otherwise bare Si(001)-(2×1), reaction SiH2Cl* → SiH2* + Cl* (decomposition of an adsorbed fragment; the group's Cl moves to a surface Si atom that is two bonds from its site, and its Si atom bonds to a surface Si atom that is bonded to its site) at neighbouring atoms of two dimers in one row (Si-SiH2Cl and Si-Cl), 2.36 nm² supercell / rev-vdW-DF2//r2SCAN+rVV10 (remark: r2SCAN+rVV10 missed its lab check on barriers; a spin crossing wasn't calculated; its electronic state is in doubt) / reaction barrier 0.53 eV / barrier for the reverse reaction 1.14 eV
SiO₂(101) surface (α-cristobalite) bearing 4.9 OH/nm² as single silanols, reaction O-SiMe3* + InMe3 → O-InMe2* + SiMe4 (inhibitor's displacement; following O-H* + SiMe3(NMe2) → O-SiMe3* + HNMe2; the grafted Si is bonded to one O of the surface), 1.63 nm² supercell / r2SCAN+rVV10 (remark: not checked against measurements) / activation barrier relative to the adsorbed state 2.16 eV / transition state energy with respect to the isolated reactants 1.22 eV / ΔE‡_rev (adsorbed products) 2.00 eV / max(Ej − Ei) over all states i and later states j of the reaction path, including the desorbed state 2.16 eV